Computed values

Zr3S5Se [R3] by rVV10 → average volume per atom 24 Å3/atom
rhombohedral Cs3TlF4 [No. 160], +2% biaxial strain parallel to (0001) by PBEsol+D3(BJ) → strain energy per atom 1.675 meV per atom, mean in-plane stress σ∥ (positive = tensile) 0.637 GPa